Computed values

Formula & Space group & System & Functional & Remark & Result \\
\hline
nickel & Fm-3m, cubic & freestanding 1.8 nm thick membrane with (111) surface orientation, made, 9 atomic layers thick, [1-21] transport direction, T = 300 K & RPBE on rescaled PBEsol geometries & not checked against measurements & ballistic-limit G/W (chemical potential shift Δμ = -0.2 eV) 34.2 G₀/nm; ballistic-limit G/W (chemical potential shift Δμ = -0.1 eV) 34.9 G₀/nm; ballistic-limit G/W (chemical potential shift Δμ = +0.1 eV) 35.9 G₀/nm; ballistic-limit G/W (chemical potential shift Δμ = +0.2 eV) 32.2 G₀/nm \\
RuO2 & P42/mnm & S migration by the interstitial mechanism, in the slowest direction, nearly isotropic & PBEsol + harmonic transition-state theory on rescaled r²SCAN geometries and vibrations & not checked against measurements; run without spin, though r2SCAN would give the crystal moments; a lower path may have been missed; most of the impurity would be trapped at vacancies, so a measured diffusivity would be lower & common logarithm of the diffusion constant in m² s⁻¹ at 100 °C -20.7; common logarithm of the diffusion constant in m² s⁻¹ at 400 °C -14.3; common logarithm of the diffusion constant in m² s⁻¹ at 800 °C -11.3; Arrhenius activation energy E_a of diffusion at 400 °C 1.07 eV; log10 of the diffusion pre-exponential factor D_0 (m²/s) at 400 °C -6.3 \\
gas-phase formation of SnBrCl and BBr2Cl from SnCl2 and BBr3 via ligand exchange & - & - & ωB97X-D3(BJ) & - & entropy of reaction at 298 K and 1 bar 14.3 J/(mol K); ZPE contribution to the enthalpy of reaction 0.7 kJ/mol \\
amorphous In-Ga-Zn oxide (In:Ga:Zn = 1:3:6) & - & O atom (bonded to 2 In and 2 Zn; 2.84 Å from the defect) at interstitial H (charge -1; as H on metal; nearest metals In at 1.8 Å, Zn at 1.9 Å, Zn at 2.5 Å, Zn at 3.0 Å and Zn at 3.0 Å) & DFT (r2SCAN) & not checked against measurements; a learned potential made the glass; usually not the lowest form at this charge; without the cell's charged background, about 0.2 eV higher per unit of positive charge; with the core hole its sign may differ & initial-state O 1s binding energy relative to the average for oxygen in the defect-free film -0.41 eV; initial-state chemical shift of the O 1s XPS binding energy from the same atom's defect-free value -0.33 eV \\
reaction H2* → 2 H* on Si-terminated MnP-type RhSi(011) (axes b < a < c) precovered with 15.2 H per nm² & - & cell cross-section 1.58 nm^2 & r²SCAN+rVV10//rev-vdW-DF2 & not checked against measurements & reaction energy relative to isolated adsorbed species, without coadsorbate interactions 0.08 eV \\
β-gallia & C2/m, monoclinic & mercury dopant on a gallium site, charge +1, spin 1, on the Ga site with 6 O at a mean 2.00 Å, about Cs symmetry, nucleus: O with 2 Ga at 1.86 to 1.97 Å and 1 Hg at 2.15 Å, 2.15 Å from the atom with the most spin, mean of 2 alike & r²SCAN on HSE06 geometries & in a test radical the isotropic part was over 25% off the all-electron value & isotropic ¹⁷O HFCC -29.8 MHz; anisotropic part b of the ¹⁷O hyperfine interaction (A∥ = a_iso + 2b) -24.8 MHz \\
HCOO* dissociation to CO2* + H* at the (100) surface of iridium & - & - & RPBE//rev-vdW-DF2 & not checked against measurements & reaction energy relative to isolated adsorbed species, without coadsorbate interactions 0.33 eV \\
CH3N(CH3)CH2CH(ads) on NiAl(100) with Al termination & - & - & rev-vdW-DF2 & this method missed its lab check & formation energy referenced to gas-phase CH4, NH3 and H2 2.09 eV \\
amorphous In-Zn-O with In:Zn = 1:5 & - & Zn atom (bonded to 4 O; 3.32 Å from the defect) at an O vacancy (charge +2; the missing O was bonded to 4 Zn; nearest metals Zn at 1.9 Å, Zn at 2.2 Å, Zn at 2.5 Å, Zn at 2.5 Å and Zn at 3.3 Å) & HSE06 on r²SCAN geometries & such values missed their lab check; a learned potential made the glass & ⁶⁷Zn quadrupolar coupling constant C_Q -7.8 MHz \\
formation of CH3* and SiH3* from SiH3CH3* on the Si-terminated (10-12) face of NbSi2 precoated with silicon at 13.7 at./nm² & - & cell cross-section 1.53 nm^2 & r²SCAN+rVV10//rev-vdW-DF2 & the same calculation in rev-vdW-DF2 missed its lab check on clean surfaces' barriers; the layer has a lower arrangement that the search missed & E_TS − E_IS, with the adsorbed reactant as initial state 1.55 eV; transition-state energy referenced to the vapour-phase reactant 1.19 eV \\
zinc blende Ge0.5Si0.5 & - & iron dopant on a silicon site, ordered model, q = -2, spin moment 4 μ_B, without phonon-carrier scattering, n_def = 1×10²⁰ cm⁻³ & r²SCAN + T-matrix and Boltzmann transport & this method missed its lab check on dopants that give free carriers; leaves out scattering by the defect's spin or reorientation; the real, disordered material conducts heat much less well & suppression of the phonon thermal conductivity at 300 K 63 %; 300 K thermal resistivity rise due to defects 13 m K/kW \\
wurtzite CdS & P63mc & Au on Cd's site, in the growth that favours it most, with chemical potentials relative to the elements of 0 eV for Au and -1.39 eV for Cd & r²SCAN+rVV10 with HSE06 band edges & an unsure finite-size correction; not checked against measurements & formation energy at the VBM for charge state +3 1.58 eV \\
gas-phase proton-transfer reaction ScCl3 + HBr → ScBrCl2 + HCl & - & - & collision-limit rate theory on r²SCAN-D4//ωB97X-D3(BJ) & the same calculation in ωB97M-V missed its lab check on rates; no saddle was found, and the real rate may be far lower & log10 of an upper limit on the rate constant (cm³ molecule⁻¹ s⁻¹) at 100 °C in the high-pressure limit -9.6; log10 of an upper limit on the rate constant (cm³ molecule⁻¹ s⁻¹) at 200 °C in the high-pressure limit -9.6; log10 of an upper limit on the rate constant (cm³ molecule⁻¹ s⁻¹) at 300 °C in the high-pressure limit -9.5; log10 of an upper limit on the rate constant (cm³ molecule⁻¹ s⁻¹) at 400 °C in the high-pressure limit -9.5 \\
amorphous HfO2 with 6.7 OH per nm² & - & surface Hf atom (bonded to 6 O, and to N of the adsorbate; 3.0 Å below the adsorbate-free surface's top heavy atom) beside the adsorbed product of the step O-Hf(NMe2)3* + H2O → O-Hf(NMe2)2(OH)* + HNMe2 (earlier: Hf(NMe2)4 binds at O-H and loses NMe2 as HNMe2), coverage 0.84 per nm² & PBEsol ΔSCF on r²SCAN+rVV10 geometries & its lab check passed, but had no case like this; one small patch, and a learned potential made the glass; its calibration, in a metal, may not carry over; the product may have lower forms; less sure for a transition metal in a compound & Hf 4f7/2 binding energy (referenced to the vacuum level of the adsorbate-free surface, calibrated to one measured line) 20.61 eV \\
CuAu-I ordered In0.5Ga0.5As & P-4m2, tetragonal & tin–vacancy defect pair (Sn_In–V_In), ordered alloy, ground-state structure in each charge state & hybrid DFT (HSE06) & the spin is unsure; not checked against measurements & defect relaxation volume for q = 0 -21.5 Å³; slope of the defect formation energy versus biaxial strain in the (001) plane (tensile positive) for charge state 0 153 meV/%; minimum strain derivative of the defect formation energy over orientations, uniaxial tension along [100] of the tetragonal cell, charge state 0 51 meV/%; max. dE_f/dε over orientations (uniaxial stress ∥ [100], tetragonal cell, tensile ε > 0, q = 0) 100 meV/% \\
nickel disilicide & - & non-close-packed step running along [11-2] on the (111) surface, fluorite structure, unreconstructed, full Si-Ni-Si trilayer termination, single-layer step on vicinal (375), terrace width 9.5 Å, most stable edge in PBEsol at midpoint chemical potentials, lowest-coordinated edge atom 5-fold Si, 1 excess Si per period relative to bulk and terraces & LDA on rescaled PBEsol geometries & such dipoles came out smaller than the few measured ones & electric dipole moment of one repeat length of step (positive for work function change ΔΦ < 0) -0.288 D \\
LiF(100) surface & - & ligand transfer F* + SiBr4 → Br* + SiFBr3, which hands Br to a top Li atom (originally bonded to 5 F), 1.18 nm^2 surface supercell & r²SCAN+rVV10 & - & zero-point energy correction to the pre-reaction adsorption energy 0 eV; zero-point energy correction to the reaction energy, from separated reactants to separated products 0.01 eV \\
gas-phase formation of RuH3(O)F and SiH3F from RuH2(O)F2 and SiH4 via ligand exchange & - & - & transition-state theory with Eckart tunneling on CCSD(T)//ωB97X-D3(BJ) & not checked against measurements; a species has a lower, rearranged form; its basis overbinds saddles with such heavy atoms, so the barrier is probably too low & base-10 logarithm of the limiting high-pressure rate constant k_∞ in cm³ molecule⁻¹ s⁻¹ at 100 °C -16.2; base-10 logarithm of the limiting high-pressure rate constant k_∞ in cm³ molecule⁻¹ s⁻¹ at 200 °C -15.6; base-10 logarithm of the limiting high-pressure rate constant k_∞ in cm³ molecule⁻¹ s⁻¹ at 300 °C -15.2; base-10 logarithm of the limiting high-pressure rate constant k_∞ in cm³ molecule⁻¹ s⁻¹ at 400 °C -14.8 \\
amorphous In-Ga-Zn oxide (In:Ga:Zn = 3:2:1) & - & O atom (bonded to 3 In; 3.19 Å from the defect) at interstitial H (charge +1; as a hydroxyl; nearest metals Ga at 2.5 Å, In at 2.6 Å, Ga at 2.6 Å, In at 2.7 Å and In at 2.8 Å) & DFT (r2SCAN) & such values missed their lab check; a learned potential made the glass & ¹⁷O NMR quadrupolar coupling parameter C_Q 4.96 MHz; EFG asymmetry parameter η 0.35 \\
bixbyite In2O3 & Ia-3 & Na on In's site, on the In site with 6 O neighbours at a mean 2.19 Å, net spin 1 μB at charge +1 and 0 μB at charge 0 & HISS & the same atoms are lower as another defect; the carrier changes its orbital on the way; the host also self-traps holes; from an extrapolated curve; such barriers missed their lab check, and real ones can be far lower & classical barrier to hole trapping by the defect in charge state 0, from configuration-coordinate curves 0.01 eV \\
anatase TiO2 (I41/amd) containing 4.6×10²⁰ cm⁻³ substitutional Sb on Ti sites (1.56% site fraction) & - & periodically repeated neutral dopants, lattice constants fixed at the undoped r2SCAN values, no SOC & DFT (r2SCAN) & not checked against measurements & VBM energy of the doped crystal relative to the pristine VBM, after alignment at the host cores -0.028 eV; fraction of spectral weight preserved at the valence band edge 99 %; percentage contribution of antimony to the valence band maximum (VBM) 0.1 %; shift of the conduction band minimum on doping, referenced to the host atomic cores 0.028 eV; unfolded spectral weight of the conduction band minimum 98 %; atom-projected weight of Sb at the conduction band edge E_C 0.0 % \\
HfSiO4 & I41/amd & Ti on Hf's site next to Y on Hf's site, charge -1, atom: O with 1 Si at 1.61 Å, 1 Ti at 2.09 Å and 1 Y at 2.22 Å, 2.1 Å from the defect & DFT (r2SCAN) & - & ground-state q_Bader(O) -1.45 e; O Bader charge variation ΔQ with respect to the perfect lattice 0.03 e \\
cluster of 2 Pd atoms on the clean rutile TiO2(110) surface & - & most stable cluster geometry obtained, surface reaction not included & rev-vdW-DF2 & the same calculation in r2SCAN+rVV10 missed its lab check; depends on the slab's thickness & per-atom dissociation energy of the supported cluster into isolated adatoms 0.35 eV; single-atom removal energy, referenced to an isolated adatom on the surface 0.70 eV; energy per atom above the bulk-metal reference 2.00 eV; cohesive energy per atom of the adsorbed cluster, including its bonding to the surface, vs. free atoms (positive = bound) 2.02 eV \\
HCOOH* → HCO* + OH* on CH3/Ru(0001) (CH3 precoverage = 5.9 nm⁻²) & - & cell cross-section 1.02 nm^2 & rev-vdW-DF2 & - & d(C–O) at the transition state for the bond being cleaved 1.98 Å; modulus of the imaginary harmonic frequency of the transition structure on a rigid slab 253 cm-1; total net Bader charge of the adsorbed species in the TS geometry -0.81 e; zero-point energy contribution to the forward activation barrier -0.04 eV \\
Ru2Al3 & I4/mmm, tetragonal & hafnium diffusion by exchange with a vacancy, Al-substitutional, in a pair with V_Al, rich limits at Δμ_i = 0 or zero vacancy formation energy, whichever is reached first, without other compounds & DFT (r2SCAN) & this method missed its lab check; a lower, disordered structure isn't counted; an upper bound; diffusion in real samples may be far faster & Q with thermal equilibrium vacancies (Ru-rich limit) 3.50 eV; Q with thermal equilibrium vacancies (Al-rich limit) 4.78 eV \\
rhombohedral lanthanum aluminum oxide & R-3c, rhombohedral & antimony dopant on an aluminum site, net spin moment: 1 μB for charge +1, 0 μB for charge 0 & DD-r²SCAN & one charge is never the lowest (negative U); such values missed their lab check & Franck–Condon shift d_FC in charge state +1, from the geometry of charge state 0 1.54 eV; Huang–Rhys factor S for relaxation in charge state +1 from the geometry of charge state 0 62; ħω_eff, charge state q = +1, along the +1/0 configuration coordinate 21 meV; Franck–Condon shift d_FC in charge state 0, from the geometry of charge state +1 1.99 eV; Huang–Rhys factor S for relaxation in charge state 0 from the geometry of charge state +1 48; ħω_eff, charge state q = 0, along the +1/0 configuration coordinate 38 meV \\
a shorted capacitor of polar (Pca21) Hf0.5Zr0.5O2 (001) between Mo(110) electrodes & - & 8 cation planes thick, ordered alloy, bcc Mo strained to fit the film, abrupt single-domain model, polarization counted from cubic fluorite, with Ta in place of the metal of the electrode's first plane at its top interface, polarized toward the top interface & r²SCAN+rVV10 & the same calculation in HSE06 missed its lab check & electron barrier Φ_e at the interface with negative bound polarization charge 1.56 eV; n-type Schottky barrier with polarisation pointing towards the interface 1.21 eV; p-type Schottky barrier with polarisation pointing away from the interface 3.06 eV; hole barrier height for polarization directed toward the interface 3.41 eV \\
hydrogen-passivated Si(100)-2×1 surface with one H bonded to each dimer Si atom & - & reaction Si-H* + Al(NMe2)3 → Si-Al(NMe2)2* + HNMe2 (ligand exchange on a hydrogen-ended surface), slab area 1.18 nm² per cell & transition-state theory on rev-vdW-DF2//r²SCAN+rVV10 & not checked against measurements & lg(k/s⁻¹) for passage over the barrier from the adsorbed state at 100 °C 3.4; lg(k/s⁻¹) for passage over the barrier from the adsorbed state at 200 °C 5.4; lg(k/s⁻¹) for passage over the barrier from the adsorbed state at 300 °C 6.7; lg(k/s⁻¹) for passage over the barrier from the adsorbed state at 400 °C 7.7 \\
bare 4H-SiC(11-20) & - & O atom (bonded to H and C) of intact adsorbed acetic acid, coverage 0.93 per nm² & HSE06 ΔSCF on r²SCAN+rVV10 geometries & not checked against measurements; at best metastable, as a reacted form is lower & O 1s core-level shift with respect to the O atom bound to H and C in gaseous AcOH -2.26 eV \\
zinc(II) oxide & - & aluminum–copper defect pair (Al_Zn–Cu_Zn), charge +1, spin 1/2, about Cs symmetry, nucleus: Zn with 4 O at 1.97 to 1.99 Å, 3.18 Å from the atom with the most spin, mean of 2 alike & DD-PBE0 on HSE06 geometries & - & C_Q(⁶⁷Zn) -3.04 MHz; spin density integrated over the atom's Voronoi cell 0.001 electrons \\
amorphous Ga-Zn-O with Ga:Zn = 1:2 & - & Ga atom (neighbours O at 1.81, 1.88 and 1.90 Å; nearest metal Zn at 2.55 Å; 2.13 Å from the defect) with the most spin in its sphere at an O vacancy holding one H (charge 0; as H on metal; the missing O was bonded to 2 Ga and 1 Zn; nearest metals Zn at 1.6 Å, Ga at 1.9 Å, Ga at 2.1 Å, Zn at 3.1 Å and Zn at 3.5 Å) & DFT (r2SCAN) & not checked against measurements; a learned potential made the glass; this method's Ga and In couplings were 30 to 70% too small in two measured radicals; the isotropic part lacks core polarization; this form is never the stable one in HSE06 & isotropic hyperfine parameter for ⁶⁹Ga 2031 MHz; ⁶⁹Ga hyperfine tensor principal component with the smallest absolute value 1947 MHz; principal ⁶⁹Ga HFCC (middle in magnitude) 1956 MHz; principal ⁶⁹Ga HFCC (largest in magnitude) 2190 MHz \\
Si dangling bond (backed by two O and one Si) with added Cl near the interface of SiO2 on Si(001) (model 2) & - & d_int = 0.9 Å (in a-SiO2, from interface #1) & DFT (r2SCAN) & one site in one model; the defect moves or rebonds away from this site; the site was built around H, so may be tight; a lower structure may be missing; not checked against measurements & chlorine binding energy referenced to the free atom for a Fermi level at the silicon valence band edge (positive when bound) 2.91 eV; Cl detachment energy to a free atom (electron chemical potential at Si midgap, positive if bound) 3.29 eV; Cl binding energy with respect to the isolated atom, Fermi energy at the conduction-band edge of Si (positive if binding is favourable) 3.67 eV \\